crystal & case & method & remark & dopant or impurity segregation energy, bulk Mo substitutional site as zero (negative if trapped) [eV] \\
\hline
Pd segregated at the Σ9 (221)[1-10] symmetric tilt grain boundary in bcc Mo & Mo substitutional site, 2.3 Å off the boundary plane, 1 solute/0.89 nm² & DFT (r2SCAN) & this method missed its lab check & -0.99 \\